First-principles data

absorbed moisture (a single H2O, molecular or as two -OH groups) in amorphous indium-gallium-zinc oxide with a metal atom ratio of 1:2:1 (Fermi level at the conduction band minimum, against water vapour) was studied in HISS (remark: a learned potential made the glass; not checked against measurements, and a related check on crystals missed; without dispersion), where its standard deviation over sites beside voids of the formation energy (charge 0, as two hydroxyls) equals 0.37 eV and its standard deviation over sites beside voids of the formation energy (charge 0, as a whole molecule) equals 0.20 eV. the reaction Ru(CH3)(Cp)* → Ru(Cp)* + CH3* on Ru(0001) was studied in harmonic transition-state theory on r²SCAN+rVV10//rev-vdW-DF2 (remark: the same calculation in rev-vdW-DF2 missed its lab check on barriers; no saddle, as the path falls straight to the products), where its log₁₀ of the forward rate constant k$_{f}$ (s⁻¹) at 200 °C equals 8.1, its log₁₀ of the forward rate constant k$_{f}$ (s⁻¹) at 300 °C equals 8.8, its log₁₀ of the forward rate constant k$_{f}$ (s⁻¹) at 400 °C equals 9.3 and its log10 of the site-normalized backward rate constant in s⁻¹ at unit coverages, 300 °C equals 4.3. Within transition-state theory on rev-vdW-DF2//r²SCAN+rVV10, the reaction [C5H7O2]* + HfCp2Me2 → Me* + [C5H7O2]Hf(C5H5)2Me (HfCp2Me2 = bis(cyclopentadienyl)dimethylhafnium) at a full inhibitor layer of acetylacetone (enol) (bound by Hacac + NH2* → C5H7O2* + NH3; 3.4 per nm²) on amorphous Si$_{3}$N$_{4}$ with surface densities of 4.3 NH$_{2}$ and 4.3 NH per nm² (1.16 nm² supercell, gas pressure 10 Pa) (remark: not checked against measurements; from a constrained structure, not a true saddle; its edge-sharing tetrahedra may be unusually reactive; one patch of a glass that a learned potential made; the final products' energy is unknown; the slab has a lower form; with estimated vibrations) is found to have a common logarithm of the net per-site reaction rate in s⁻¹ at 150 °C, competition from other reactions ignored of -57.6, a common logarithm of the net per-site reaction rate in s⁻¹ at 250 °C, competition from other reactions ignored of -47.2 and a common logarithm of the net per-site reaction rate in s⁻¹ at 350 °C, competition from other reactions ignored of -40.1. Within PBEsol ΔSCF on r²SCAN+rVV10 geometries, a C atom (in C11H13Hf; bonded to H, 2 C and Hf; one of 10 alike) of reacted HfCp2Me2 (split into C11H13Hf (on O) and CH3 (on Si)) on SiO$_{2}$ (amorphous, dried, strained and exposed Si, free OH: 1.4/nm²) (surface concentration Γ = 0.69 nm⁻²) (remark: not checked against measurements; one small patch, and a learned potential made the glass; the surface is metastable, as it has a lower form; other products may be lower) is found to have a core-level C 1s binding-energy shift (relative to C bonded to H, 2 C and Hf in gaseous HfCp2Me2) of 0.05 eV. the second intermediate in the aqueous cleavage of the Si-O bond of Si(OSiH3)2Cl-OSiH3 (a cluster model of SiO2) by HF2⁻ (3 further explicit waters, etchant at 1 mol/L, associative path; at this point: adduct) was studied in ωB97M-V/SMD//B3LYP-D4, where its Wiberg bond index of the Si–O bond to the leaving group equals 0.43, its central Si atomic charge (IAO) equals 1.81 e, its IAO charge on the leaving O equals -0.87 e and its new-bond Si–F Wiberg index equals 0.60. wurtzite-type Al$_{0.67}$Sc$_{0.33}$N containing Ge at 6.25% of cation sites and charge-balancing cation vacancies at 2.08% of cation sites (fully relaxed Al$_{28}$Sc$_{16}$Ge$_{3}$N$_{48}$ supercell, one special quasi-random structure) was studied in r²SCAN+rVV10 (remark: this method missed its lab check), where its ε$_{xx}$^∞ (x ⊥ c) equals 5.07 and its electronic dielectric constant along [0001] equals 5.27. An O atom (bonded to 1 In and 3 Zn; 2.70 Å from the defect) at interstitial H (charge -1; as a hydroxyl; nearest metals Zn at 2.4 Å, Zn at 2.5 Å, In at 2.6 Å, In at 2.6 Å and In at 3.1 Å) in amorphous InGaZnO_x (In/Ga/Zn molar ratio 5/1/6) was studied in HSE06 on r²SCAN geometries (remark: such values missed their lab check; a learned potential made the glass; it may ionize in a larger cell; metals trap two of the electrons, and in HSE06 such forms are almost never as stable as charge +1; includes a lasting rearrangement of the glass), where its ¹⁷O QCC (C_Q) equals -2.03 MHz. Within a collision-limit estimate on ωB97M(2)//PBE0-D3(BJ) with Lindemann falloff, the gas-phase reaction AlBr → Al + Br (remark: not checked against measurements) is found to have a log10(k$_{max}$ / s⁻¹) at 300 °C in 100 Pa N$_{2}$, with k$_{max}$ an upper bound on the rate constant of -33.1. The Va$_\text{Si}$–Ge$_\text{Si}$ pair in diamond cubic Si (space group Fd$\bar{3}$m, #227) (M$_{tot}$ = 0 μ_B at q = +2, M$_{tot}$ = 1 μ_B at q = +1) was studied in HSE06 hybrid DFT (remark: such barriers missed their lab check, and real ones can be far lower), where its Marcus activation energy for electron capture by the defect in charge state +2 equals 1.60 eV, its ΔE$_{b}$ for hole capture, q = +1 (classical, from potential energy curves along the configuration coordinate) equals 0.01 eV and its Marcus-theory energy barrier to hole capture, initial charge +1 equals 0.01 eV. Within r²SCAN+rVV10, one Re atom on free-standing monolayer 1H-WS2 with two S vacancies, one in each face and as close as they can be (where it lands) is found to have a net Bader charge of Re of 0.13 e, a Hirshfeld atomic spin moment, Re of 2.54 μ_B, a total spin moment M$_{tot}$ of 3 μ_B and a shortest Re-W distance of 2.60 Å. The N$_\text{i}$–As$_\text{Si}$ pair in 4H-SiC (space group P6$_{3}$mc, #186) (4H polytype, charge +1, spin 1/2, on the quasi-cubic site of Si, about C1 symmetry, nucleus: Si with 4 C at 1.80 to 1.88 Å, 1.8 Å from the atom with the most spin) was studied in PBEsol on HSE06 geometries, where its Voronoi spin population of the atom equals 0.011 electrons. Within binary-encounter-Bethe (BEB) theory on Hartree-Fock orbitals with an ωB97M-V threshold, gaseous Bi(NH2)2 (name: diamidobismuth) (remark: not checked against measurements) is found to have an ionization rate constant K$_{iz}$ for Maxwellian electrons at T$_{e}$ = 2 eV of 8.8e-16 m³/s, an ionization rate constant K$_{iz}$ for Maxwellian electrons at T$_{e}$ = 3 eV of 4.5e-15 m³/s, an ionization rate constant K$_{iz}$ for Maxwellian electrons at T$_{e}$ = 5 eV of 2.1e-14 m³/s and an ionization rate constant K$_{iz}$ for Maxwellian electrons at T$_{e}$ = 10 eV of 8.5e-14 m³/s. Cleavage through a sheet of interstitial H in the (111) plane of Ge (space group Fd-3m) (14.31 H per nm² or 2 per primitive cell of the plane, neutral cell, cut between atomic planes 2.46 Å apart, with H on the relaxed surface after cleaving) was studied in r2SCAN meta-GGA, where its q$_{Bader}$(H), lower of 2 distinct values equals -0.31 e, its q$_{Bader}$(H), higher of 2 distinct values equals -0.30 e, its minimum H-Ge distance equals 1.543 Å and its height of hydrogen relative to the outermost substrate atom equals 1.54 Å. Within ωB97M-V//ωB97X-D3(BJ), the gas-phase dissociative ionization e⁻ + MoS2 → MoS⁺ + S + 2 e⁻ (remark: not checked against measurements) is found to have a thermochemical onset at 0 K of 11.83 eV. O$_\text{As}$ in cubic ordered In$_{0.75}$Al$_{0.25}$As (space group P$\bar{4}$3m, #215) (ordered alloy, elemental reference states for all atomic chemical potentials) was studied in r²SCAN+rVV10 with HSE06 band edges (remark: not checked against measurements), where its defect formation enthalpy with the Fermi energy at midgap equals -1.25 eV and its lowest-formation-energy charge state at midgap equals 1 e. Pca2₁ Hf$_{0.5}$Zr$_{0.5}$O$_{2}$ with 12.5% La on cation sites, compensated by vacancies on 3.12% of O sites (film orientation (111), +2% biaxial strain, Hf$_{14}$Zr$_{14}$La$_{4}$O$_{62}$ simulation cell, one quasi-random structure) was studied in HSE06 on r²SCAN+rVV10 geometries (remark: not checked against measurements; the polar phase is strongly distorted), where its calculated energy band gap (counting any defect levels) equals 5.40 eV.